DFT results

Al3Hf5N (space group P63/mcm, #193), neutral vacant nitrogen site, N-rich chemical potentials by DFT-r2SCAN => unrelaxed formation energy 4.03 eV
In7AlP8 (space group F-43m), neutral P vacancy, site 16e at 0.88 0.88 0.88, P-rich by r²SCAN+rVV10 => unrelaxed formation energy 3.44 eV, change of net moment 1 μB
GeSb2Te4 (space group R3m), neutral Ge vacancy, Ge-rich by r²SCAN+rVV10 => unrelaxed formation energy 0.73 eV, change of net moment 0.0 μB
ordered Ga0.875Al0.125Sb (space group F-43m, #216), neutral vacant aluminum site, Al-rich chemical potentials by r²SCAN+rVV10 => unrelaxed formation energy 2.87 eV
Ba4ZrRu3O12 (space group R-3m), neutral Ba vacancy, site 6c at 0 0 0.13, Ba-rich by DFT-r2SCAN => unrelaxed formation energy 7.14 eV, change of net moment 2 μB
YCo2B2 (space group I4/mmm), neutral Y vacancy, Y-rich by DFT-r2SCAN => unrelaxed formation energy 4.82 eV, change of net moment 0.0 μB
Ni2Sc2Sn (space group P4/mbm, #127), neutral vacant nickel site, Ni-rich chemical potentials by DFT-r2SCAN => unrelaxed formation energy 0.76 eV, change of net moment 0.0 μB
ScTaO4 (scandium tantalate) (space group Pnc2, #30), neutral vacant tantalum site, Ta-rich chemical potentials by DFT-r2SCAN => unrelaxed formation energy 19.85 eV, change of net moment 1 μB
BaTiO3 (space group Amm2), neutral O vacancy, site 4e at 0.5 0.24 0.27, O-rich by DFT-r2SCAN => unrelaxed formation energy 6.46 eV
RbUO2(NO3)3 (rubidium uranyl nitrate) (space group R-3c, #167), neutral vacant uranium site, U-rich chemical potentials by DFT-r2SCAN => unrelaxed formation energy 21.29 eV, change of net moment 0.0 μB
CoFe4Ga2 (space group R-3m, #166), neutral vacant gallium site, Ga-rich chemical potentials by DFT-r2SCAN (remark: ends as Fe on Ga's site beside a vacancy of Fe) => unrelaxed formation energy 2.54 eV, change of net moment 1.9 μB
BeS4Zn3 (space group I-42m, #121), neutral vacant sulfur site, S-rich chemical potentials by DFT-r2SCAN => unrelaxed formation energy 4.80 eV, change of net moment 0.0 μB
CaRh2Si2 (space group I4/mmm, #139), neutral vacant silicon site, Si-rich chemical potentials by DFT-r2SCAN => unrelaxed formation energy 3.53 eV, change of net moment 0.0 μB
TiGe2 (titanium digermanide) (space group P6222, #180), neutral vacant titanium site, Ti-rich chemical potentials by DFT-r2SCAN => unrelaxed formation energy 3.44 eV, change of net moment 0.0 μB
MgHgSe2 (space group R3m), neutral Se vacancy, site 3a at 0 0 0.88, Se-rich by r²SCAN+rVV10 => unrelaxed formation energy 2.64 eV, change of net moment 0.0 μB
In2Sr (space group P63/mmc, #194), neutral vacant indium site, In-rich chemical potentials by DFT-r2SCAN => unrelaxed formation energy 2.05 eV